Calculations on Cr on Si's site in beta-Si3N4 [P63/m] (charge -2, spin 2, about Cs symmetry, nucleus: N with 2 Si at 1.64 Å and 1 Cr at 2.00 Å, 2.0 Å from the atom with the most spin, mean of 2 alike) with r2SCAN on HSE06 geometries yield an e²Qq/h (¹⁴N) of 1.09 MHz and a Voronoi atomic spin population ρ of 0.070 electrons.